First-principles data

## CaSnTi2O6 (Pmm2, no. 25)
PBEsol results
energy of formation: -2.82 eV/atom

## K3AgCr2O8 (P-3m1, no. 164)
PBE results
remark: doubtful: it includes the strain energy of another functional's geometry
energy of formation: -1.77 eV/atom

## NaCr4Mn3O12 (Im-3, no. 204)
PBE+U results
energy of formation: -2.11 eV/atom

## AuAgIn8 (C222, no. 21)
WC results
remark: doubtful: it includes the strain energy of another functional's geometry
energy of formation: -0.05 eV/atom

## trigonal GST124
LDA results
energy of formation: -0.10 eV/atom
experiment: formation enthalpy = -79.14 kJ/mol (layered tetradymite-like, 298 K, silver-saturated, extrapolated from 455-505 K, EMF of galvanic cells)

## B2NAs (P-6m2, no. 187)
PBE+rVV10L results
energy of formation: 0.71 eV/atom

## Ga2NP (P-6m2)
LDA results
remark: doubtful: it includes the strain energy of another functional's geometry
energy of formation: 0.37 eV/atom

## Hg2ClI (I4mm)
r2SCAN results
energy of formation: -0.54 eV/atom

## HfZrVN3 (P-3m1, no. 164), P-3m1 order with 0% unlike pairs
PBE results
energy of formation: -1.45 eV/atom

## MnPbSnO5 (C2/m, no. 12)
PBE+U results
energy of formation: -1.60 eV/atom

## ordered Cd0.5Zn0.5S0.5Se0.5 (Pmm2, no. 25)
PBE results
energy of formation: -0.68 eV/atom

## Pt3Se4Te2 (P-3m1, no. 164), P-3m1 order with 67% unlike pairs
SevenNet-0 (machine-learned potential) results
remark: doubtful: it includes the strain energy of another functional's geometry
energy of formation: -0.37 eV/atom

## HfNbCN (P3m1)
PET-OMAD-S (machine-learned potential) results
energy of formation: -0.85 eV/atom

## H2CdO2 (P3m1, no. 156)
SevenNet-0+D3(BJ) (machine-learned potential) results
energy of formation: -0.94 eV/atom
experiment: H2CdO2 (phase not stated): formation enthalpy = -133.26 kcal/mol (298 K, active form)

## ordered Hg0.5Mg0.5S0.75Se0.25 (P3m1, no. 156)
r2SCAN results
energy of formation: -0.87 eV/atom

## corundum-type gallium(III) oxide
SevenNet-0 (machine-learned potential) results
energy of formation: -1.85 eV/atom
experiment: Ga2O3 (C2/m): formation enthalpy = -1079 kJ/mol